Calculated properties

## an O vacancy with added NH near the interface of SiO2 on the polar faces of 4H-SiC (model 3), 0.8 Å into the amorphous SiO2 from interface 1, the Si face, (0001), of 4H-SiC against SiO2
HISS results
remark: one site in one model; shallow levels aren't counted
equilibrium defect charge for any Fermi-level position in the band gap of 4H-SiC: 0.00 e